Computed values

At the hybrid DFT (HSE06) level, O vacancy with added S near the amorphous Al2O3/amorphous InGa3Zn2O8 interface (0.7 Å into the amorphous Al2O3 from interface 1) (remark: one site in one model; the passivant doesn't stay bonded at the defect; its depth differs with its charge; this method missed its lab check) shows an isotropic part of the 33S hyperfine tensor at the atom with the largest spin, charge state +5 of 26.0 MHz. According to hybrid DFT (HSE06), a Ga dangling bond (backed by three N) with added S near the interface of Si3N4 on the polar faces of GaN (0.6 Å into the GaN from interface 1, the Ga face, (0001), of GaN against Si3N4) (remark: one site in one model; the passivant also bonds to other atoms; this method missed its lab check) has an isotropic part of the 33S hyperfine tensor at the atom with the largest spin, charge state 0 of 31.0 MHz.